formula; symmetry; functional; result
MgAgGa4; P2/m; r²SCAN; "Ag 4d partial density of states at the Fermi level per eV per Ag atom 0.061; Ga 4s partial density of states at the Fermi level per eV per Ga atom 0.12; Ga 4p partial density of states at the Fermi level per eV per Ga atom 0.29"
Sc4MgIr2Cu; R-3m; r²SCAN; "L* 69; CIELAB a* (+ red, − green) 3; CIELAB b* 2; CIELAB chroma C* 3"
BSeS; P-1; r²SCAN+rVV10; "45 component of the elastic stiffness tensor in Voigt notation 1.5 GPa; 46 component of the elastic stiffness tensor in Voigt notation -1.7 GPa; 56 component of the elastic stiffness tensor in Voigt notation -2.4 GPa"
Rb3K(CO3)2; P-3m1; r²SCAN; "main component Vzz of the EFG tensor at O -12.3 ×10²¹ V/m²; η of the EFG at O 0.94; abs(CQ) for O 7.60 MHz; highest O NQR frequency 2.03 MHz"